First-principles data

Task: estimate the r2SCAN with the coupling to phonons result for Bi4Ti3Ca (Fmmm).
Answer: Sommerfeld constant γ from r2SCAN 7.87 mJ/(mol K²)

Task: estimate the r2SCAN with the coupling to phonons result for Rh2ThGe2 (I4/mmm).
Answer: Sommerfeld constant γ from r2SCAN 12.41 mJ/(mol K²)

Task: estimate the r2SCAN with the coupling to phonons result for IrRuB4 (Pmm2).
Answer: Sommerfeld constant γ from r2SCAN 21.04 mJ/(mol K²)

Q: What does r2SCAN with the coupling to phonons give for Pt5PaSi (P4/mmm)?
A: The Sommerfeld constant γ from r2SCAN is 13.93 mJ/(mol K²).